DFT results

We ran r2SCAN+rVV10 on the etch step (*O)3Sn(OH) + HF(g) + H2O(g) → (*O)3SnF + H2O(g) + H2O(g) (HF replacing OH, with H2O as the proton's relay; Sn in place of the reacting Si atom) on hydroxylated (101) face of α-cristobalite (SiO2) bearing 4.9 Q³ silanols per nm² (lateral cell size: 1.63 nm²) (remark: this method missed its lab check on barriers; a barrierless path may exist; a higher saddle may lie on the way; a lower adsorbed state, with the proton already passed, may exist; the saddle covers only a later part of the step) and found that its Ea (from the adsorbed state) is 0.33 eV and its overall Ea (max. rise from any state to a later one, incl. desorption) is 1.65 eV.
We ran r2SCAN meta-GGA on C in an interstitial site at the Al3Sc(111)–Ti(0001) coincidence boundary (1 solute per 0.87 nm², 1:4 surface unit cell match, twist angle 0°, Ti strain -1.6% and -1.6%) (remark: not checked against measurements; an idealized interface, with no sites tried inside the Ti) and found that its E_seg,min (bulk interstitial reference in Al3Sc, negative = bound) is -1.43 eV.
We ran LAK + Boltzmann transport with a constant mean free path on Li5Ni3N3 (P-62m) (r2SCAN structure) (remark: the same calculation in r2SCAN missed its lab check; a component's sign depends on the scattering that is assumed; so anisotropic that a polycrystal's value can lie far from the mean; numerically unsure, as it hardly conducts in one direction) and found that its ordinary Hall coefficient for B ∥ a and ωcτ ≪ 1 at 295 K (RH < 0 for electrons) is 0.087 ×10⁻¹⁰ m³/C, its low-field ordinary Hall coeff. (295 K, B ∥ c, n-type negative) is -16.1 ×10⁻¹⁰ m³/C and its ordinary RH at 295 K (low-field limit, directional average, negative if electron-like) is -5.29 ×10⁻¹⁰ m³/C.
When an O atom (bonded to 4 Zn; 3.39 Å from the defect) at an O vacancy (charge 0; the missing O was bonded to 1 In and 3 Zn; nearest metals Zn at 1.6 Å, In at 1.6 Å, Zn at 2.3 Å, Zn at 3.0 Å and Zn at 3.1 Å) in low-density non-crystalline InGaZnO4 (mass density 4.75 g/cm³) is calculated with r2SCAN meta-GGA (remark: not checked against measurements; a learned potential made the glass; includes a lasting rearrangement of the glass; with the core hole its sign may differ), the ΔEB(O 1s, initial state) with respect to the pristine-film O average is 0.07 eV and the defect-induced initial-state shift in the O 1s binding energy of the same atom is 0.04 eV.